Calculated properties

* Sc4RhIn3 (P4/mmm): revTPSS formation enthalpy -0.62 eV atom⁻¹
* HfGeSe (P4/nmm): DFT-PBEsol formation enthalpy -1.02 eV atom⁻¹